DFT results

We ran r2SCAN meta-GGA on Co<sub>4</sub>CuMnSn<sub>2</sub> [P4/mmm, tetragonal] (remark: doubtful: it relaxed to a cell whose proportions differ from the given one's by over 8%) and found that its average DOS within approximately ±0.4 eV of the Fermi level is 0.627 states/eV per atom, its spin polarisation near the Fermi level is -30.36 % and its maximum site-projected spin moment is 3.529 μ_B.
When CrRh<sub>2</sub>Sn [I4/mmm] is calculated with DFT-LDA, the average DOS within approximately ±0.4 eV of the Fermi level is 0.601 states/eV per atom and the maximum site-projected spin moment is 2.359 μ_B.